{"compound": "ZrSi2", "space_group": "Cmcm, #63", "system": "vacancies created by randomly removing Si atoms, concentration 9% on the silicon sublattice, 5.9 per 100 sites overall", "method": "PBEsol", "typical nearest-neighbor distance d(Zr–Zr) [Å]": 3.50, "typical nearest-neighbor distance from Zr to Si [Å]": 2.67, "typical nearest-neighbor distance d(Si–Si) [Å]": 2.46}
{"compound": "Al3Zr", "space_group": "I4/mmm", "system": "randomly placed Al vacancies, D023 structure, 5.8 per 100 lattice sites, or 8% of the Al sites", "method": "PBEsol", "typical nearest-neighbor distance d(Zr–Zr) [Å]": 3.96, "typical nearest-neighbor distance from Zr to Al [Å]": 2.80, "typical nearest-neighbor distance d(Al–Al) [Å]": 2.81}
{"compound": "ZrN", "space_group": "Fm-3m, #225", "system": "vacancies created by randomly removing Zr atoms, concentration 12% on the zirconium sublattice, 5.8 per 100 sites overall", "method": "PBEsol", "typical nearest-neighbor distance d(Zr–Zr) [Å]": 3.13, "typical nearest-neighbor distance from Zr to N [Å]": 2.19, "typical nearest-neighbor distance d(N–N) [Å]": 3.08}